Computed values

## Mo₃WGe₄Si₄ in I4mm, no. 107
PBEsol results
density of states within about 0.4 eV of the Fermi level: 0.179 states/eV per atom
energy of mixing from WGeSi and MoGeSi in the I4mm structure: -1.073 meV/atom

## InGaSbAs in R3m, no. 160, Cd-for-In substitution (CdIn), substituted fraction x = 1/7
SCAN results
remark: doubtful
density of states within about 0.4 eV of the Fermi level: 0.147 states/eV per atom

## IrCuAl4 in I422
PBE results
density of states within about 0.4 eV of the Fermi level: 0.406 states/eV per atom

## Sn₄Ge₇Si in P3m1, no. 156, neutral Si on the Ge site (SiGe) (site 7 of 7), cell size N_atoms = 36
r2SCAN results
density of states within about 0.4 eV of the Fermi level: 0.111 states/eV per atom